Calculated properties

| crystal | system | theory | remark | PL band width W(0 K) for electron capture by the +2 state [eV] |
|---|---|---|---|---|
| c-Si | Pt on a lattice site neighboring Ge on a lattice site, spin-polarized, total moment 0 μB at charge state +2 and 1 μB at charge state +1 | HISS | the pair isn't bound at some charges; such values missed their lab check | 0.12 |